Computed values

Task: estimate the TASK result for interstitial O near the interface of amorphous SiO2 on amorphous InGaZnO4 (model 2) (1.1 Å into the amorphous SiO2 from interface 2, bonded to 1 In + 1 O at charge +1, bonded to 3 In at charge -2) (remark: one site in one model; a metastable level in HSE06; includes a wider rearrangement of the stack; the defect moves or rebonds away from this site; not converged with the cell's size; the same calculation in HSE06 missed its lab check).
Answer: transition level above valence band of amorphous InGaZnO4 (0/-1) 1.10 eV

Task: estimate the TASK result for interstitial oxygen near the interface between amorphous Al2O3 and the underlying amorphous InGaZnO4 (on the amorphous InGaZnO4 side of interface 2 at 0.5 Å, 1 O + 1 Zn neighbours in the +2 state and 1 Al + 2 In + 1 Zn in the -2 state) (remark: one site in one model; one charge is only metastable; the glass itself may hold the carrier; not converged with the cell's size; the same calculation in HSE06 missed its lab check).
Answer: transition level above valence band of amorphous InGaZnO4 (+2/+1) -0.79 eV